| Crystal | Space group | Method | Electrical resistivity due to phonon scattering at 300 K in the direction of highest conductivity (r²SCAN plus any spin-orbit coupling correction) [μΩ-cm] |
|---|---|---|---|
| Nb₂BC | Cmcm, no. 63 | r2SCAN meta-GGA | 25.35 |